According to r2SCAN meta-GGA, 4H-SiC:Sn (P63mc, 1.56% of C sites, [Sn] = 7.6×10²⁰ cm⁻³) (ordered neutral h-site dopants, 4 Si neighbors, undoped-host lattice (r2SCAN), site sym. 3m, w/o SOC) (remark: not checked against measurements; another form is close in energy, and other methods may prefer it) has a theoretical ⟨E⟩ − Ev of the impurity band in the bandgap of 0.79 eV, a theoretical lowest energy of the dopant-induced band in the gap, referenced to the top of the valence band of 0.56 eV, a theoretical high-energy edge of the impurity band in the forbidden gap, measured from the top of the valence band of 1.10 eV, a proportion of in-gap impurity band states occupied by electrons of 100 %, a Sn character of the in-gap impurity band of 33 % and a contribution of the atoms neighboring Sn to the in-gap impurity band of 20 %.